First-principles data

## the reaction CCHCHC* → CHCHC* + C* on Ru(10-11)
optB88-vdW//rev-vdW-DF2 results
remark: not checked against measurements
ΔE_r (each adsorbed species calculated separately): -0.07 eV

## clean Mo(110), reaction Ru(dmpd)2 → C14H21Ru* + H* (by C-H scission; Ru(dmpd)2 = bis(2,4-dimethylpentadienyl)ruthenium), surface cell area 1.12 nm²
optB88-vdW//r2SCAN+rVV10 results
remark: not checked against measurements
reaction energy from the separated reactants to the adsorbed products, with the surface annealed: -5.11 eV